DFT results

At the r²SCAN+rVV10 with HSE06 band edges level, interstitial As in orthorhombic Sb2Se3 (Pnma) (with the pure elements as reservoirs) (remark: a lower state may be missing; not checked against measurements) shows a formation energy with Fermi level in mid gap of 1.27 eV and a most stable charge with Fermi level in mid gap of 3 e.
At the r²SCAN+rVV10 with HSE06 band edges level, a K(i) center in ordered InAs0.25P0.75 (P-43m) (ordered alloy, chemical potentials referenced to the elemental phases) (remark: a lower state may be missing; not checked against measurements) shows a formation energy with Fermi level in mid gap of 1.06 eV and a most stable charge with Fermi level in mid gap of 1 e.
According to rev-vdW-DF2 with HSE06 band edges, a W(Ge) center in ordered GeSe0.25S0.75 (P-1) (ordered alloy, Wyckoff position 2i, CN = 3 (S), d_avg = 2.44 Å, Δμ = 0 relative to the pure elements) (remark: not checked against measurements) has a formation energy with Fermi level in mid gap of 2.26 eV and a most stable charge with Fermi level in mid gap of 0.00 e.
According to r²SCAN+rVV10 with HSE06 band edges, Cr on Zn's site in MgZnSe2 (P-4m2) (an ordered alloy, with the pure elements as reservoirs) (remark: not checked against measurements) has a formation energy with Fermi level in mid gap of 1.15 eV and a most stable charge with Fermi level in mid gap of 0.00 e.
At the HSE06 hybrid DFT level, Ba on Al's site in Ga7AlAs8 (F-43m) (an ordered alloy, with the pure elements as reservoirs) (remark: not checked against measurements) shows a formation energy with Fermi level in mid gap of 2.29 eV, a most stable charge with Fermi level in mid gap of -1 e, a formation energy with Fermi level at valence band top (charge +1) of 2.09 eV, a formation energy with Fermi level at valence band top (charge 0) of 2.31 eV and a formation energy with Fermi level at valence band top (charge -1) of 3.03 eV.
At the HSE06 hybrid DFT level, a Sc(Ti) center in rhombohedral TiBaO3 (using elemental reference phases for the atomic chemical potentials) (remark: a hybrid suits this metal reservoir poorly; not checked against measurements) shows a formation energy with Fermi level in mid gap of 0.15 eV, a most stable charge with Fermi level in mid gap of -1 e, a formation energy with Fermi level at valence band top (charge +1) of 0.80 eV and a formation energy with Fermi level at valence band top (charge -1) of 2.23 eV.
According to rev-vdW-DF2 with HSE06 band edges, a Ce(Sn) center in α-SnO (using elemental reference phases for the atomic chemical potentials) (remark: an unsure finite-size correction; not checked against measurements) has a formation energy with Fermi level in mid gap of -2.80 eV and a most stable charge with Fermi level in mid gap of 1 e.
According to HSE06 hybrid DFT, an Ar(i) center in cubic perovskite TiSrO3 (using elemental reference phases for the atomic chemical potentials) (remark: a lower state may be missing; not checked against measurements) has a formation energy with Fermi level in mid gap of 6.62 eV, a most stable charge with Fermi level in mid gap of 2 e and a formation energy with Fermi level at valence band top (charge +2) of 3.29 eV.
At the HSE06 hybrid DFT level, a Mg(i) center in cubic ZnS (using elemental reference phases for the atomic chemical potentials) (remark: a lower state may be missing; not checked against measurements) shows a formation energy with Fermi level in mid gap of 0.87 eV, a most stable charge with Fermi level in mid gap of 2 e and a formation energy with Fermi level at valence band top (charge +2) of -2.50 eV.
According to rev-vdW-DF2 with HSE06 band edges, a Pt(i) center in 2H-MoSe2 (using elemental reference phases for the atomic chemical potentials) (remark: a lower state may be missing; not checked against measurements) has a formation energy with Fermi level in mid gap of 2.02 eV and a most stable charge with Fermi level in mid gap of 0.00 e.
At the r²SCAN+rVV10 with HSE06 band edges level, a Si(As) center in ordered AlSb0.5As0.5 (P-4m2) (ordered alloy, chemical potentials referenced to the elemental phases) (remark: not checked against measurements) shows a formation energy with Fermi level in mid gap of 1.80 eV and a most stable charge with Fermi level in mid gap of -1 e.
According to r²SCAN+rVV10 with HSE06 band edges, Mo on Pb's site in rock-salt PbSe (Fm-3m) (with the pure elements as reservoirs) (remark: not checked against measurements) has a formation energy with Fermi level in mid gap of 1.47 eV and a most stable charge with Fermi level in mid gap of 1 e.
At the rev-vdW-DF2 with HSE06 band edges level, a Li(i) center in alpha-Bi2Te3 (using elemental reference phases for the atomic chemical potentials) (remark: a lower state may be missing; not checked against measurements) shows a formation energy with Fermi level in mid gap of -1.29 eV and a most stable charge with Fermi level in mid gap of 1 e.
At the HSE06 hybrid DFT level, a Li(As) center in alpha-As2Te3 (C2/m) (4i Wyckoff site, 3 Te neighbours, mean distance 2.67 Å, chemical potentials set to the elemental phases) (remark: not checked against measurements) shows a formation energy with Fermi level in mid gap of -1.28 eV, a most stable charge with Fermi level in mid gap of -2 e, a formation energy with Fermi level at valence band top (charge 0) of -0.82 eV and a formation energy with Fermi level at valence band top (charge -2) of -0.55 eV.
At the r²SCAN with HSE06 band edges level, a Pd(i) center in cubic BAs (using elemental reference phases for the atomic chemical potentials) (remark: a lower state may be missing; not checked against measurements) shows a formation energy with Fermi level in mid gap of 4.51 eV and a most stable charge with Fermi level in mid gap of 0.00 e.
According to HSE06 hybrid DFT, a Na(Ga) center in ordered Ga0.75Al0.25P (P-43m) (ordered alloy, chemical potentials referenced to the elemental phases) (remark: not checked against measurements) has a formation energy with Fermi level in mid gap of 2.70 eV, a most stable charge with Fermi level in mid gap of -2 e, a formation energy with Fermi level at valence band top (charge 0) of 3.76 eV, a formation energy with Fermi level at valence band top (charge -1) of 4.21 eV and a formation energy with Fermi level at valence band top (charge -2) of 4.99 eV.
According to rev-vdW-DF2 with HSE06 band edges, In on Sb's site in BiSbTe3 (P2/m) (an ordered alloy, with the pure elements as reservoirs) (remark: an unsure finite-size correction; not checked against measurements) has a formation energy with Fermi level in mid gap of -0.25 eV and a most stable charge with Fermi level in mid gap of 0.00 e.
According to HSE06 hybrid DFT, a Cd(B) center in Al7BN8 (Cm) (ordered alloy, chemical potentials referenced to the elemental phases) (remark: not checked against measurements) has a formation energy with Fermi level in mid gap of 1.40 eV, a most stable charge with Fermi level in mid gap of -1 e, a formation energy with Fermi level at valence band top (charge +1) of 3.26 eV, a formation energy with Fermi level at valence band top (charge 0) of 3.26 eV, a formation energy with Fermi level at valence band top (charge -1) of 3.92 eV and a formation energy with Fermi level at valence band top (charge -3) of 14.01 eV.
At the rev-vdW-DF2 with HSE06 band edges level, a Si(Bi) center in paraguanajuatite (Bi2Se3) (using elemental reference phases for the atomic chemical potentials) (remark: not checked against measurements) shows a formation energy with Fermi level in mid gap of 0.68 eV and a most stable charge with Fermi level in mid gap of 1 e.
At the r²SCAN with HSE06 band edges level, Ag on Mg's site in MgZn7Se8 (F-43m) (an ordered alloy, with the pure elements as reservoirs) (remark: not checked against measurements) shows a formation energy with Fermi level in mid gap of 3.09 eV and a most stable charge with Fermi level in mid gap of -1 e.
At the rev-vdW-DF2 with HSE06 band edges level, an Au(i) center in zircon-type ZrSiO4 (using elemental reference phases for the atomic chemical potentials) (remark: a lower state may be missing; not checked against measurements) shows a formation energy with Fermi level in mid gap of 6.29 eV and a most stable charge with Fermi level in mid gap of 1 e.
According to HSE06 hybrid DFT, a vanadium-for-Al substitution in ordered In0.125Al0.875N (Cm) (ordered alloy, Wyckoff 4b, NN: 4 N, d_avg = 1.90 Å, Δμ_i = 0 vs. pure elements) (remark: a hybrid suits this metal reservoir poorly; not checked against measurements) has a formation energy with Fermi level in mid gap of 1.16 eV, a most stable charge with Fermi level in mid gap of 0.00 e, a formation energy with Fermi level at valence band top (charge +2) of -2.18 eV, a formation energy with Fermi level at valence band top (charge +1) of -1.01 eV, a formation energy with Fermi level at valence band top (charge 0) of 1.16 eV and a formation energy with Fermi level at valence band top (charge -1) of 5.44 eV.
According to rev-vdW-DF2 with HSE06 band edges, a Se(Sb) center in ordered AlSb0.125As0.875 (F-43m) (ordered alloy, chemical potentials referenced to the elemental phases) (remark: not checked against measurements) has a formation energy with Fermi level in mid gap of -1.51 eV and a most stable charge with Fermi level in mid gap of 1 e.
According to HSE06 hybrid DFT, a Bi(Nb) center in zeta-Nb2O5 (using elemental reference phases for the atomic chemical potentials) (remark: a hybrid suits this metal reservoir poorly; not checked against measurements) has a formation energy with Fermi level in mid gap of 7.83 eV, a most stable charge with Fermi level in mid gap of 0.00 e, a formation energy with Fermi level at valence band top (charge +1) of 7.10 eV, a formation energy with Fermi level at valence band top (charge 0) of 7.83 eV and a formation energy with Fermi level at valence band top (charge -2) of 12.31 eV.
According to r²SCAN with HSE06 band edges, a Ba(Y) center in YAG (Al5Y3O12) (Ia-3d) (using elemental reference phases for the atomic chemical potentials) (remark: not checked against measurements) has a formation energy with Fermi level in mid gap of 4.75 eV and a most stable charge with Fermi level in mid gap of -1 e.
According to rev-vdW-DF2 with HSE06 band edges, interstitial N in GaAlSb2 (P-4m2) (an ordered alloy, with the pure elements as reservoirs) (remark: a lower state may be missing; not checked against measurements) has a formation energy with Fermi level in mid gap of 1.20 eV and a most stable charge with Fermi level in mid gap of 0.00 e.
According to HSE06 hybrid DFT, interstitial H in α-quartz GeO2 (P3121) (with the pure elements as reservoirs) (remark: not checked against measurements) has a formation energy with Fermi level in mid gap of -0.61 eV.
At the HSE06 hybrid DFT level, a B(Mg) center in ordered Mg0.75Cd0.25Te (P-43m) (ordered alloy, chemical potentials referenced to the elemental phases) (remark: not checked against measurements) shows a formation energy with Fermi level in mid gap of 4.04 eV, a most stable charge with Fermi level in mid gap of 1 e, a formation energy with Fermi level at valence band top (charge +1) of 2.66 eV and a formation energy with Fermi level at valence band top (charge -1) of 7.40 eV.
At the r²SCAN with HSE06 band edges level, a Fe(In) center in ordered In0.25Al0.75P (P-43m) (ordered alloy, chemical potentials referenced to the elemental phases) (remark: not checked against measurements) shows a formation energy with Fermi level in mid gap of 1.32 eV and a most stable charge with Fermi level in mid gap of 0.00 e.
According to HSE06 hybrid DFT, an Ir(Zn) center in ordered Mg0.5Zn0.5O (Pmc21) (ordered alloy, chemical potentials referenced to the elemental phases) (remark: a hybrid suits this metal reservoir poorly; not checked against measurements) has a formation energy with Fermi level in mid gap of 4.54 eV, a most stable charge with Fermi level in mid gap of 1 e, a formation energy with Fermi level at valence band top (charge +3) of 0.21 eV, a formation energy with Fermi level at valence band top (charge +2) of 0.90 eV, a formation energy with Fermi level at valence band top (charge +1) of 2.60 eV and a formation energy with Fermi level at valence band top (charge 0) of 5.51 eV.
According to rev-vdW-DF2 with HSE06 band edges, a Nb(Li) center in ferroelectric TaLiO3 (using elemental reference phases for the atomic chemical potentials) (remark: an unsure finite-size correction; not checked against measurements) has a formation energy with Fermi level in mid gap of -2.14 eV and a most stable charge with Fermi level in mid gap of 4 e.
According to r²SCAN with HSE06 band edges, a C(Zn) center in ordered ZnSe0.25S0.75 (P-43m) (ordered alloy, chemical potentials referenced to the elemental phases) (remark: not checked against measurements) has a formation energy with Fermi level in mid gap of 6.59 eV and a most stable charge with Fermi level in mid gap of 1 e.